At the optB88-vdW//rev-vdW-DF2 level, cyclo[C(CH2CH3)(O)CCHCHCH](ads) + O(ads) → cyclo[C(CH2CH3)(O)CCCHCH](ads) + OH(ads) on Ru(10-15) (remark: the same calculation in rev-vdW-DF2 missed its lab check) shows an activation energy relative to the separately adsorbed reactants of 1.63 eV. At the RPBE//rev-vdW-DF2 level, the Mo(111) surface reaction step N(CH3)2(s) + CH3OH(s) → HN(CH3)2(s) + CH3O(s), with (s) denoting an adsorbed surface species shows an activation energy relative to the separately adsorbed reactants of 0.08 eV.